Relaxed structures from a DFT study of interstitial N at the 30° Shockley partial in C (Fd-3m)

They can include metastable forms and reference structures, such as a clean host or a free molecule. Learned potentials proposed many of the starting structures, and made any amorphous part.

The defect in the dipole's cell (C576N, charge -1), relaxed in r2SCAN:
577
Lattice="13.4648 -12.3769 0.6472 12.7765 12.3769 -0.4994 0 0 10.0687" pbc="T T T"
C 7.859 4.356 -0.157
C 7.861 5.919 -0.167
C 10.813 3.851 -0.057
C 15.179 3.861 -0.053
C 16.619 4.384 -0.087
C 12.257 5.908 -0.051
C 16.609 5.914 -0.092
C 9.334 6.428 -0.099
C 18.054 6.432 -0.135
C 9.352 7.977 -0.071
C 9.401 1.782 -0.026
C 13.773 1.801 0.001
C 10.847 2.309 -0.021
C 12.267 4.367 -0.046
C 13.712 6.422 -0.05
C 13.721 7.961 -0.032
C 10.826 8.484 -0.028
C 15.171 8.471 -0.043
C 10.871 10.028 0.029
C 15.194 10.011 -0.005
C 12.336 10.544 0.042
C 8.114 -0.292 0.13
C 9.506 0.237 0.072
C 8.14 -1.854 0.202
C 18.401 -4.344 0.317
C 6.735 -3.942 0.307
C 6.734 -2.455 0.3
C 5.28 -4.429 0.37
C 19.903 -3.858 0.442
C 3.851 -1.859 0.468
C 20.049 -2.324 0.632
C 3.883 -0.281 0.561
C 2.502 0.251 0.626
C 2.627 1.816 0.743
C 21.506 -1.824 0.763
C 25.877 -0.265 0.769
C 24.455 0.262 0.808
C 4.128 2.318 0.805
C 21.528 -0.244 0.92
C 4.161 3.865 0.864
C 21.664 2.379 0.99
C 21.679 3.905 1.003
C 5.644 4.359 0.98
C 20.23 1.885 1.103
C 8.608 3.841 1.142
C 18.787 4.408 1.099
C 18.782 5.929 1.099
C 7.136 6.43 1.068
C 6.024 -0.437 1.2
C 7.181 1.745 1.154
C 15.947 1.811 1.233
C 8.638 2.294 1.186
C 17.375 2.338 1.183
C 13.002 3.854 1.22
C 17.35 3.876 1.157
C 10.072 4.362 1.182
C 14.448 4.371 1.208
C 10.067 5.908 1.177
C 14.438 5.908 1.202
C 11.53 6.422 1.205
C 15.885 6.423 1.18
C 11.546 7.966 1.229
C 15.89 7.955 1.193
C 13.006 8.479 1.241
C 14.577 -0.255 1.319
C 18.916 -0.244 1.288
C 7.345 0.202 1.349
C 11.656 0.251 1.326
C 16.008 0.267 1.286
C 11.592 1.794 1.261
C 13.034 2.313 1.25
C 13.043 10.022 1.287
C 14.496 10.537 1.283
C 11.744 -10.546 1.387
C 13.203 -10.029 1.388
C 13.237 -8.486 1.429
C 14.701 -7.974 1.445
C 11.788 -4.376 1.445
C 13.235 -3.859 1.434
C 13.201 -2.318 1.398
C 10.286 -1.816 1.412
C 14.645 -1.799 1.386
C 10.225 -0.272 1.355
C 10.347 -7.963 1.467
C 10.352 -6.43 1.476
C 14.713 -6.43 1.462
C 11.799 -5.914 1.456
C 16.178 -5.918 1.494
C 16.172 -4.37 1.481
C 8.885 -3.883 1.491
C 17.639 -3.852 1.527
C 8.86 -2.346 1.46
C 17.63 -2.314 1.483
C 6.008 -1.909 1.548
C 20.225 0.404 1.469
C 19.123 -6.453 1.626
C 7.455 -5.938 1.553
C 7.45 -4.418 1.551
C 19.104 -1.807 1.643
C 20.62 -4.399 1.725
C 4.557 -3.916 1.654
C 4.572 -2.393 1.671
C 22.113 -3.889 1.841
C 4.736 0.214 1.794
C 22.206 -2.342 1.944
C 1.783 -0.271 1.867
C 0.364 0.258 1.905
C 23.659 -1.83 1.969
C 23.751 -0.258 2.061
C 22.369 0.276 2.122
C 4.863 1.765 2.059
C 22.391 1.851 2.2
C 6.384 2.247 2.304
C 19.504 2.441 2.347
C 6.385 3.821 2.289
C 19.502 3.931 2.342
C 20.957 4.42 2.284
C 18.095 1.843 2.439
C 7.862 4.348 2.365
C 16.622 4.383 2.429
C 7.864 5.904 2.356
C 16.611 5.915 2.423
C 9.337 6.419 2.425
C 18.057 6.431 2.381
C 18.125 0.279 2.508
C 9.392 1.78 2.494
C 13.776 1.801 2.517
C 10.844 2.306 2.498
C 15.212 2.321 2.491
C 10.812 3.849 2.461
C 15.181 3.861 2.463
C 12.266 4.366 2.471
C 12.258 5.907 2.467
C 13.713 6.422 2.468
C 9.357 7.968 2.453
C 13.724 7.963 2.486
C 10.831 8.481 2.497
C 15.177 8.474 2.473
C 15.208 10.016 2.51
C 13.91 -10.551 2.633
C 12.458 -1.805 2.645
C 12.402 -0.261 2.591
C 16.731 -0.245 2.568
C 9.466 0.239 2.603
C 13.834 0.257 2.567
C 10.885 10.028 2.558
C 12.342 10.543 2.572
C 11.047 -10.016 2.673
C 15.384 -10.036 2.656
C 11.069 -8.478 2.706
C 15.422 -8.492 2.705
C 12.519 -7.967 2.697
C 12.527 -6.427 2.71
C 9.627 -5.92 2.747
C 13.982 -5.914 2.714
C 9.616 -4.388 2.737
C 13.97 -4.373 2.703
C 11.055 -3.866 2.704
C 15.425 -3.857 2.714
C 11.023 -2.326 2.67
C 15.39 -2.315 2.67
C 8.117 -1.836 2.724
C 16.84 -1.792 2.675
C 8.023 -0.301 2.658
C 16.898 -7.988 2.755
C 8.182 -6.44 2.788
C 16.912 -6.437 2.773
C 18.385 -5.928 2.845
C 18.387 -4.369 2.831
C 6.716 -3.9 2.829
C 6.701 -2.354 2.821
C 5.277 -4.42 2.887
C 19.871 -3.852 2.925
C 19.866 -2.284 2.938
C 3.886 -1.858 2.983
C 3.989 -0.301 3.065
C 2.55 0.246 3.126
C 21.427 -1.788 3.155
C 20.27 0.422 3.169
C 25.874 -0.263 3.302
C 21.59 -0.226 3.339
C 24.455 0.267 3.34
C 2.638 1.811 3.255
C 4.133 2.309 3.318
C 4.163 3.86 3.379
C 20.254 1.898 3.528
C 21.676 2.393 3.488
C 21.684 3.913 3.515
C 5.645 4.355 3.496
C 18.786 4.413 3.624
C 18.781 5.932 3.622
C 7.126 6.436 3.575
C 18.964 -0.207 3.747
C 7.159 1.737 3.682
C 8.631 2.286 3.707
C 17.371 2.343 3.702
C 8.604 3.835 3.662
C 13.002 3.854 3.736
C 17.348 3.881 3.677
C 10.071 4.359 3.701
C 14.447 4.372 3.723
C 10.066 5.905 3.696
C 14.437 5.909 3.718
C 11.531 6.42 3.724
C 15.883 6.424 3.696
C 11.546 7.964 3.747
C 15.888 7.954 3.711
C 14.569 -0.255 3.841
C 11.657 0.251 3.834
C 15.997 0.266 3.809
C 11.592 1.795 3.776
C 15.943 1.812 3.752
C 13.033 2.314 3.765
C 13.008 8.478 3.759
C 13.048 10.022 3.804
C 14.501 10.537 3.799
C 11.746 -10.543 3.91
C 13.203 -10.027 3.909
C 13.237 -8.485 3.947
C 13.195 -2.318 3.914
C 10.286 -1.816 3.923
C 14.636 -1.8 3.903
C 10.231 -0.271 3.862
C 7.268 0.201 3.934
C 10.35 -7.959 3.983
C 14.7 -7.973 3.963
C 10.353 -6.427 3.993
C 14.711 -6.429 3.98
C 11.799 -5.913 3.973
C 16.176 -5.918 4.011
C 11.787 -4.376 3.962
C 16.167 -4.369 3.997
C 8.886 -3.883 4.002
C 13.231 -3.86 3.951
C 17.633 -3.848 4.039
C 8.861 -2.346 3.971
C 17.603 -2.296 3.986
C 19.086 -1.751 4.04
C 19.12 -6.456 4.141
C 7.455 -5.937 4.063
C 7.45 -4.418 4.058
C 20.6 -4.377 4.221
C 4.553 -3.919 4.176
C 4.563 -2.4 4.207
C 5.983 -1.906 4.159
C 22.084 -3.874 4.341
C 22.118 -2.317 4.412
C 1.796 -0.271 4.375
C 4.657 0.22 4.378
C 0.376 0.258 4.413
C 23.614 -1.818 4.467
C 5.968 -0.433 4.523
C 23.695 -0.251 4.587
C 22.253 0.295 4.643
C 4.841 1.775 4.589
C 22.353 1.853 4.716
C 6.377 2.258 4.825
C 6.381 3.826 4.808
C 20.96 4.416 4.8
C 18.111 1.841 4.945
C 19.533 2.356 4.857
C 19.519 3.898 4.853
C 7.858 4.353 4.88
C 16.616 4.391 4.942
C 7.858 5.915 4.868
C 16.608 5.918 4.938
C 9.331 6.427 4.935
C 18.054 6.434 4.897
C 18.204 0.306 5.003
C 9.4 1.782 5.009
C 13.769 1.802 5.032
C 10.846 2.309 5.014
C 15.203 2.325 5.004
C 10.813 3.85 4.979
C 15.176 3.864 4.978
C 12.267 4.367 4.988
C 12.258 5.907 4.984
C 13.712 6.422 4.985
C 9.342 7.979 4.96
C 13.722 7.961 5.004
C 10.82 8.485 5.006
C 15.172 8.471 4.992
C 15.196 10.011 5.031
C 13.915 -10.551 5.148
C 12.391 -0.261 5.107
C 16.756 -0.239 5.066
C 9.506 0.237 5.106
C 13.821 0.258 5.083
C 10.86 10.03 5.061
C 12.333 10.545 5.079
C 11.033 -10.021 5.192
C 15.387 -10.037 5.172
C 11.063 -8.479 5.225
C 15.423 -8.493 5.221
C 12.517 -7.969 5.215
C 12.525 -6.428 5.228
C 13.98 -5.915 5.231
C 13.967 -4.372 5.219
C 11.053 -3.865 5.221
C 15.42 -3.856 5.229
C 11.018 -2.325 5.187
C 15.379 -2.311 5.18
C 8.14 -1.854 5.236
C 12.451 -1.805 5.161
C 16.826 -1.786 5.181
C 8.114 -0.293 5.165
C 16.898 -7.99 5.271
C 8.18 -6.436 5.305
C 16.91 -6.437 5.289
C 9.625 -5.919 5.264
C 9.613 -4.387 5.254
C 18.377 -4.362 5.339
C 6.736 -3.942 5.341
C 6.734 -2.455 5.334
C 18.381 -5.926 5.359
C 5.28 -4.428 5.404
C 19.852 -3.832 5.413
C 19.839 -2.248 5.365
C 3.852 -1.859 5.504
C 3.884 -0.281 5.596
C 21.376 -1.77 5.655
C 2.503 0.251 5.662
C 25.877 -0.264 5.806
C 24.456 0.264 5.844
C 2.627 1.816 5.779
C 4.128 2.318 5.84
C 21.502 -0.216 5.909
C 4.16 3.865 5.899
C 21.664 2.389 6.022
C 21.68 3.912 6.037
C 5.643 4.36 6.014
C 20.223 1.914 6.127
C 18.784 4.418 6.13
C 18.781 5.934 6.132
C 7.12 6.448 6.086
C 6.025 -0.437 6.235
C 7.181 1.745 6.189
C 8.637 2.294 6.222
C 17.361 2.367 6.202
C 8.607 3.842 6.177
C 17.342 3.892 6.182
C 10.07 4.364 6.216
C 14.447 4.373 6.241
C 10.063 5.912 6.21
C 14.437 5.909 6.236
C 11.527 6.424 6.239
C 15.884 6.425 6.214
C 15.89 7.956 6.227
C 14.561 -0.251 6.344
C 18.871 -0.184 6.293
C 15.985 0.276 6.308
C 11.59 1.795 6.295
C 15.936 1.822 6.258
C 13.032 2.314 6.284
C 13.001 3.855 6.254
C 11.54 7.968 6.261
C 13.003 8.48 6.275
C 13.037 10.023 6.32
C 14.493 10.538 6.318
C 11.745 -10.544 6.423
C 13.203 -10.029 6.423
C 13.19 -2.317 6.429
C 10.285 -1.816 6.446
C 14.625 -1.797 6.413
C 10.224 -0.272 6.389
C 7.345 0.203 6.384
C 11.654 0.252 6.36
C 13.237 -8.486 6.464
C 10.348 -7.96 6.502
C 14.7 -7.974 6.48
C 10.352 -6.428 6.511
C 14.711 -6.43 6.497
C 11.799 -5.914 6.491
C 16.173 -5.918 6.527
C 11.786 -4.376 6.48
C 16.162 -4.369 6.512
C 8.885 -3.883 6.526
C 13.23 -3.859 6.468
C 17.62 -3.845 6.548
C 8.86 -2.345 6.494
C 17.572 -2.293 6.473
C 19.028 -1.75 6.469
C 20.202 0.445 6.475
C 7.455 -5.935 6.588
C 7.45 -4.416 6.585
C 6.009 -1.909 6.582
C 19.117 -6.45 6.657
C 20.589 -4.36 6.729
C 4.558 -3.916 6.689
C 4.573 -2.393 6.706
C 4.737 0.214 6.829
C 22.076 -3.866 6.85
C 22.104 -2.323 6.916
C 1.782 -0.271 6.902
C 0.362 0.258 6.94
C 23.608 -1.823 6.973
C 23.729 -0.258 7.086
C 22.342 0.271 7.147
C 4.863 1.766 7.094
C 22.381 1.85 7.23
C 6.384 2.249 7.339
C 6.384 3.826 7.323
C 20.956 4.424 7.319
C 18.068 1.887 7.443
C 19.493 2.462 7.372
C 19.498 3.943 7.374
C 7.858 4.357 7.395
C 7.856 5.923 7.382
C 18.056 6.433 7.417
C 18.068 0.362 7.475
C 9.392 1.781 7.529
C 10.843 2.307 7.533
C 15.207 2.325 7.524
C 10.811 3.85 7.495
C 15.179 3.864 7.497
C 12.266 4.367 7.505
C 16.619 4.388 7.462
C 12.257 5.909 7.5
C 16.61 5.917 7.458
C 9.329 6.432 7.451
C 13.712 6.423 7.502
C 9.341 7.985 7.476
C 13.722 7.963 7.519
C 10.817 8.487 7.522
C 15.176 8.474 7.508
C 15.207 10.016 7.544
C 12.4 -0.26 7.626
C 16.697 -0.219 7.577
C 9.466 0.239 7.637
C 13.83 0.26 7.601
C 13.773 1.803 7.551
C 10.853 10.03 7.577
C 12.325 10.545 7.596
C 13.909 -10.551 7.668
C 11.042 -10.018 7.707
C 15.383 -10.035 7.691
C 11.066 -8.478 7.741
C 15.422 -8.492 7.74
C 12.518 -7.968 7.732
C 12.526 -6.427 7.746
C 13.981 -5.914 7.749
C 13.968 -4.372 7.738
C 11.055 -3.865 7.739
C 15.42 -3.852 7.746
C 11.023 -2.325 7.706
C 15.368 -2.307 7.689
C 12.457 -1.804 7.68
C 16.795 -1.777 7.68
C 8.023 -0.301 7.693
C 16.897 -7.986 7.79
C 8.182 -6.437 7.823
C 16.91 -6.433 7.807
C 9.627 -5.919 7.782
C 9.617 -4.388 7.772
C 19.776 -2.245 7.76
C 8.118 -1.836 7.759
C 18.379 -5.919 7.875
C 5.277 -4.42 7.923
C 18.373 -4.355 7.852
C 6.716 -3.899 7.864
C 19.829 -3.808 7.916
C 6.701 -2.354 7.856
C 3.886 -1.858 8.017
C 3.988 -0.301 8.1
C 20.234 0.439 8.146
C 21.355 -1.773 8.176
C 2.549 0.247 8.16
C 25.864 -0.264 8.332
C 2.638 1.812 8.289
C 21.538 -0.236 8.362
C 24.44 0.263 8.37
C 4.133 2.311 8.352
C 4.164 3.864 8.413
C 20.242 1.901 8.547
C 21.668 2.388 8.52
C 21.682 3.91 8.549
C 5.645 4.362 8.529
C 18.855 -0.11 8.627
C 7.122 6.458 8.602
C 7.159 1.738 8.716
C 8.63 2.289 8.74
C 17.366 2.352 8.734
C 8.603 3.84 8.693
C 17.346 3.884 8.714
C 10.069 4.363 8.732
C 18.785 4.412 8.661
C 10.063 5.911 8.726
C 18.781 5.931 8.658
C 15.883 6.423 8.732
C 15.888 7.953 8.746
C 18.939 -1.605 8.78
C 15.992 0.273 8.841
C 11.593 1.795 8.811
C 15.94 1.817 8.787
C 13.034 2.314 8.801
C 13.002 3.855 8.771
C 14.448 4.372 8.759
C 14.437 5.908 8.753
C 11.528 6.423 8.755
C 11.542 7.967 8.777
C 13.004 8.479 8.79
C 13.04 10.022 8.833
C 14.497 10.537 8.83
C 11.739 -10.546 8.943
C 13.2 -10.028 8.943
C 14.639 -1.796 8.938
C 10.232 -0.271 8.897
C 14.568 -0.252 8.876
C 11.659 0.252 8.87
C 13.235 -8.485 8.982
C 10.348 -7.961 9.018
C 14.7 -7.972 8.998
C 10.353 -6.428 9.028
C 14.713 -6.427 9.014
C 11.8 -5.913 9.008
C 16.179 -5.912 9.045
C 11.788 -4.375 8.998
C 16.174 -4.36 9.032
C 8.886 -3.883 9.037
C 13.234 -3.858 8.987
C 8.862 -2.346 9.006
C 13.198 -2.317 8.952
C 17.563 -2.263 8.961
C 10.288 -1.816 8.958
C 7.268 0.202 8.968
C 7.455 -5.937 9.098
C 7.45 -4.418 9.093
C 17.641 -3.822 9.063
C 19.12 -6.444 9.172
C 4.553 -3.919 9.211
C 4.562 -2.4 9.241
C 5.982 -1.906 9.193
C 20.6 -4.341 9.259
C 22.085 -3.864 9.374
C 1.793 -0.272 9.407
C 4.657 0.22 9.412
C 0.372 0.257 9.445
C 22.119 -2.325 9.462
C 23.606 -1.822 9.497
C 5.968 -0.433 9.557
C 23.68 -0.257 9.616
C 4.842 1.776 9.623
N 19.848 -1.456 9.733
C 22.228 0.275 9.682
C 22.342 1.84 9.752
C 6.382 3.829 9.841
C 20.959 4.41 9.836
C 6.377 2.26 9.858
C 19.533 2.338 9.894
C 19.52 3.888 9.89
C 18.196 0.298 10.021
C 18.111 1.83 9.983
C 15.208 2.322 10.044
C 12.396 -0.261 10.145
C 16.763 -0.237 10.104
C 13.828 0.257 10.121
C 13.914 -10.551 10.181
C 11.027 -10.027 10.226
C 15.387 -10.036 10.205
C 12.516 -7.97 10.249
C 11.021 -2.325 10.223
C 15.4 -2.308 10.222
C 12.457 -1.805 10.198
C 16.858 -1.776 10.214
C 11.06 -8.483 10.259
C 15.424 -8.492 10.255
C 16.9 -7.987 10.305
C 8.18 -6.44 10.34
C 12.526 -6.428 10.263
C 16.915 -6.431 10.324
C 9.625 -5.921 10.299
C 13.982 -5.913 10.266
C 9.614 -4.387 10.289
C 13.973 -4.37 10.255
C 11.054 -3.865 10.256
C 15.431 -3.852 10.266
C 18.389 -5.915 10.393
